Calculated properties

isolated neutral Sc–Ag diatomic system, lowest electronic state found, the interaction energy over the bare nuclei's repulsion by scalar-relativistic r2SCAN (remark: not checked against measurements) → screening function (0.6 Å apart) 0.0412, screening function (0.7 Å apart) 0.0273, screening function (0.8 Å apart) 0.0182, screening function (0.9 Å apart) 0.0125, screening function (1 Å apart) 0.00874, screening function (1.1 Å apart) 0.00619
isolated neutral H–Hf diatomic system, lowest electronic state found, the interaction energy over the bare nuclei's repulsion by scalar-relativistic r2SCAN (remark: not checked against measurements; lacks spin-orbit coupling, which matters here) → screening function (0.45 Å apart) 0.0744, screening function (0.5 Å apart) 0.0609, screening function (0.6 Å apart) 0.0412, screening function (0.7 Å apart) 0.0281, screening function (0.8 Å apart) 0.0193, screening function (0.9 Å apart) 0.0130
isolated neutral B–P diatomic system, lowest electronic state found, the interaction energy over the bare nuclei's repulsion by scalar-relativistic r2SCAN (remark: not checked against measurements) → screening function (0.3 Å apart) 0.232, screening function (0.35 Å apart) 0.190, screening function (0.4 Å apart) 0.155, screening function (0.45 Å apart) 0.127, screening function (0.5 Å apart) 0.104, screening function (0.6 Å apart) 0.0730
an isolated pair of neutral Si and Au atoms, lowest electronic state found, the interaction energy over the bare nuclei's repulsion by scalar-relativistic r2SCAN (remark: not checked against measurements) → screening function (0.6 Å apart) 0.0333, screening function (0.7 Å apart) 0.0231, screening function (0.8 Å apart) 0.0163, screening function (0.9 Å apart) 0.0115, screening function (1 Å apart) 0.00789, screening function (1.1 Å apart) 0.00539
isolated neutral Ti–Ir diatomic system, lowest electronic state found, the interaction energy over the bare nuclei's repulsion by scalar-relativistic r2SCAN (remark: not checked against measurements; r2SCAN's free Ti atom has a configuration that isn't the lowest in CCSD(T); lacks spin-orbit coupling, which matters here) → screening function (1 Å apart) 0.00541, screening function (1.1 Å apart) 0.00349, screening function (1.2 Å apart) 0.00216, screening function (1.3 Å apart) 0.00125, screening function (1.4 Å apart) 0.000625, screening function (1.5 Å apart) 0.000207
an isolated pair of neutral As and W atoms, lowest electronic state found, the interaction energy over the bare nuclei's repulsion by scalar-relativistic r2SCAN (remark: not checked against measurements; lacks spin-orbit coupling, which matters here) → screening function (1 Å apart) 0.00530, screening function (1.1 Å apart) 0.00371, screening function (1.2 Å apart) 0.00259, screening function (1.3 Å apart) 0.00180, screening function (1.4 Å apart) 0.00121, screening function (1.5 Å apart) 0.000763
an isolated pair of neutral Sr and In atoms, lowest electronic state found, the interaction energy over the bare nuclei's repulsion by scalar-relativistic r2SCAN (remark: not checked against measurements) → screening function (0.3 Å apart) 0.123, screening function (0.35 Å apart) 0.0981, screening function (0.4 Å apart) 0.0784, screening function (0.45 Å apart) 0.0623, screening function (0.5 Å apart) 0.0506, screening function (0.6 Å apart) 0.0349
isolated neutral P–Tc diatomic system, lowest electronic state found, the interaction energy over the bare nuclei's repulsion by scalar-relativistic r2SCAN (remark: not checked against measurements) → screening function (0.2 Å apart) 0.250, screening function (0.25 Å apart) 0.191, screening function (0.3 Å apart) 0.150, screening function (0.35 Å apart) 0.122, screening function (0.4 Å apart) 0.0996, screening function (0.45 Å apart) 0.0800
isolated neutral Ni–Se diatomic system, lowest electronic state found, the interaction energy over the bare nuclei's repulsion by scalar-relativistic r2SCAN (remark: not checked against measurements) → screening function (0.25 Å apart) 0.178, screening function (0.3 Å apart) 0.141, screening function (0.35 Å apart) 0.109, screening function (0.4 Å apart) 0.0850, screening function (0.45 Å apart) 0.0675, screening function (0.5 Å apart) 0.0548
isolated neutral O–Ir diatomic system, lowest electronic state found, the interaction energy over the bare nuclei's repulsion by scalar-relativistic r2SCAN (remark: not checked against measurements; lacks spin-orbit coupling, which matters here) → screening function (0.8 Å apart) 0.0136, screening function (0.9 Å apart) 0.00855, screening function (1 Å apart) 0.00524, screening function (1.1 Å apart) 0.00297, screening function (1.2 Å apart) 0.00140, screening function (1.3 Å apart) 0.000355
isolated neutral Ti–Cd diatomic system, lowest electronic state found, the interaction energy over the bare nuclei's repulsion by scalar-relativistic r2SCAN (remark: not checked against measurements) → screening function (0.7 Å apart) 0.0264, screening function (0.8 Å apart) 0.0180, screening function (0.9 Å apart) 0.0126
isolated neutral In–Cs diatomic system, lowest electronic state found, the interaction energy over the bare nuclei's repulsion by scalar-relativistic r2SCAN (remark: not checked against measurements) → screening function (0.35 Å apart) 0.0875, screening function (0.4 Å apart) 0.0700, screening function (0.45 Å apart) 0.0569, screening function (0.5 Å apart) 0.0467, screening function (0.6 Å apart) 0.0315, screening function (0.7 Å apart) 0.0217
isolated neutral Y–Os diatomic system, lowest electronic state found, the interaction energy over the bare nuclei's repulsion by scalar-relativistic r2SCAN (remark: not checked against measurements) → screening function (0.8 Å apart) 0.0116, screening function (0.9 Å apart) 0.00781, screening function (1 Å apart) 0.00523
an isolated pair of neutral Cl and Hg atoms, lowest electronic state found, the interaction energy over the bare nuclei's repulsion by scalar-relativistic r2SCAN (remark: not checked against measurements) → screening function (2.2 Å apart) -0.000120
an isolated pair of neutral Ru and Pt atoms, lowest electronic state found, the interaction energy over the bare nuclei's repulsion by scalar-relativistic r2SCAN (remark: not checked against measurements; lacks spin-orbit coupling, which matters here) → screening function (1.8 Å apart) 3.22e-05, screening function (2 Å apart) -0.000113, screening function (2.2 Å apart) -0.000168
isolated neutral Co–As diatomic system, lowest electronic state found, the interaction energy over the bare nuclei's repulsion by scalar-relativistic r2SCAN (remark: not checked against measurements) → screening function (0.25 Å apart) 0.180, screening function (0.3 Å apart) 0.141, screening function (0.35 Å apart) 0.112, screening function (0.4 Å apart) 0.0862, screening function (0.45 Å apart) 0.0676, screening function (0.5 Å apart) 0.0542
isolated neutral Rb–Ta diatomic system, lowest electronic state found, the interaction energy over the bare nuclei's repulsion by scalar-relativistic r2SCAN (remark: not checked against measurements; lacks spin-orbit coupling, which matters here) → screening function (1.8 Å apart) 0.000400, screening function (2 Å apart) 0.000198, screening function (2.2 Å apart) 9.51e-05, screening function (2.4 Å apart) 3e-05, screening function (2.6 Å apart) -1.32e-05, screening function (2.8 Å apart) -4.15e-05
isolated neutral Ag–Sn diatomic system, lowest electronic state found, the interaction energy over the bare nuclei's repulsion by scalar-relativistic r2SCAN (remark: not checked against measurements) → screening function (2.4 Å apart) -0.000118
an isolated pair of neutral N and Mg atoms, lowest electronic state found, the interaction energy over the bare nuclei's repulsion by scalar-relativistic r2SCAN (remark: not checked against measurements) → screening function (1.3 Å apart) 0.00711, screening function (1.4 Å apart) 0.00424, screening function (1.5 Å apart) 0.00206, screening function (1.6 Å apart) 0.000610, screening function (1.8 Å apart) -0.000764, screening function (2 Å apart) -0.00157
isolated neutral Ar–K diatomic system, lowest electronic state found, the interaction energy over the bare nuclei's repulsion by scalar-relativistic r2SCAN (remark: not checked against measurements) → screening function (0.15 Å apart) 0.360, screening function (0.2 Å apart) 0.276, screening function (0.25 Å apart) 0.221, screening function (0.3 Å apart) 0.181, screening function (0.35 Å apart) 0.145, screening function (0.4 Å apart) 0.118
isolated neutral Sc–Y diatomic system, lowest electronic state found, the interaction energy over the bare nuclei's repulsion by scalar-relativistic r2SCAN (remark: not checked against measurements) → screening function (2 Å apart) 9.32e-05, screening function (2.2 Å apart) -9.63e-05, screening function (2.4 Å apart) -0.000195
an isolated pair of neutral Ag and Ba atoms, lowest electronic state found, the interaction energy over the bare nuclei's repulsion by scalar-relativistic r2SCAN (remark: not checked against measurements) → screening function (1.4 Å apart) 0.00178, screening function (1.5 Å apart) 0.00125, screening function (1.6 Å apart) 0.000879, screening function (1.8 Å apart) 0.000417, screening function (2 Å apart) 0.000175, screening function (2.2 Å apart) 3.64e-05
an isolated pair of neutral Ar and Mn atoms, lowest electronic state found, the interaction energy over the bare nuclei's repulsion by scalar-relativistic r2SCAN (remark: not checked against measurements) → screening function (0.2 Å apart) 0.266, screening function (0.25 Å apart) 0.209, screening function (0.3 Å apart) 0.164, screening function (0.35 Å apart) 0.130, screening function (0.4 Å apart) 0.103, screening function (0.45 Å apart) 0.0835
isolated neutral Be–Os diatomic system, lowest electronic state found, the interaction energy over the bare nuclei's repulsion by scalar-relativistic r2SCAN (remark: not checked against measurements) → screening function (0.45 Å apart) 0.0680, screening function (0.5 Å apart) 0.0550, screening function (0.6 Å apart) 0.0370